We ran DFT (PBEsol) on TiTaGe2Si2 (C2) and found that its formation energy is -0.50 eV/atom.
We ran PBE+U on RbNiF4 (Pmmn) and found that its formation energy is -2.35 eV/atom.